First-principles data

Formula, System, Theory, Remark, Relative enthalpy ΔH at 298 K (isolated reactants taken as zero) [kJ/mol]
the reactant complex of the gas-phase ligand exchange Ni(CH2CHCH2)Cp + Al(CH3)3 → Ni(CH2CHCH2)(CH3) + Al(CH3)2Cp, singlet, PW6B95-D3(BJ)//ωB97X-D3(BJ), not checked against measurements, -34.6
gas-phase GaF3···SiH2Cl2 adduct formed prior to ligand exchange to GaHF2 and SiHCl2F, singlet spin state, r2SCAN-D4//ωB97X-D3(BJ), not checked against measurements, -59.6
the product complex of the gas-phase ligand exchange Mo(CH2CHCH2)Cp(CO)2 + Si2H6 → MoHCp(CO)2 + CH2CHCH2SiH2SiH3, singlet, PW6B95-D3(BJ)//ωB97X-D3(BJ), not checked against measurements, 0.5
intermediate formed en route to MoH(BH2O)Cl4 in the gas-phase addition reaction between MoOCl4 and BH3, "singlet spin state, old bonds retained alongside the new", PW6B95-D3(BJ)//ωB97X-D3(BJ), not checked against measurements, -49.1
"product complex (PC) for Rh(CH2CHCH2)(CO)2 + HCOOH → Rh(HCOO)(CO)2 + CH3CHCH2 (protolysis, gas phase)", singlet spin state, r2SCAN-D4//ωB97X-D3(BJ), not checked against measurements, -57.7
precursor complex for the gas-phase reaction between MoOCl4 and Si(OH)(OSiH3)3 giving Mo(OSi(OSiH3)3)(OH)Cl4, singlet; second reactant: a molecular model of a lone silanol; surface modeled: silica, PBE0-D3(BJ)//ωB97X-D3(BJ), not checked against measurements, -66.3
an intermediate of the gas-phase ligand exchange Al(CH3)2Cl + BH3 → AlH(CH3)2 + BH2Cl, "singlet, with both the old and the new bonds", PW6B95-D3(BJ)//ωB97X-D3(BJ), not checked against measurements, -90.7
the reactant complex of the gas-phase protolysis AlF3 + H2O2 → Al(OOH)F2 + HF, singlet, ωB97M-V//ωB97X-D3(BJ), not checked against measurements, -116.8
product complex of the vapor-phase ligand redistribution SiH2I2 + AlH3 → SiH3I + AlH2I, singlet spin state, PW6B95-D3(BJ)//ωB97X-D3(BJ), not checked against measurements, -116.1
gas-phase RhCl(PF3)2···Al(CH3)3 adduct formed prior to ligand exchange to Rh(CH3)(PF3)2 and Al(CH3)2Cl, singlet spin state, r2SCAN-D4//ωB97X-D3(BJ), not checked against measurements, -143.5
gas-phase Rh(CH2CHCH2)3···AlCl3 adduct formed prior to ligand exchange to Rh(CH2CHCH2)2Cl and Al(CH2CHCH2)Cl2, singlet spin state, r2SCAN-D4//ωB97X-D3(BJ), not checked against measurements, -81.0
an intermediate of the gas-phase oxidative addition IrCp(CO) + SiH2Cl2 → IrH(SiHCl2)Cp(CO), "triplet, with both the old and the new bonds, off the path", r2SCAN-D4//ωB97X-D3(BJ), not checked against measurements; strong spin-orbit coupling is left out, -30.7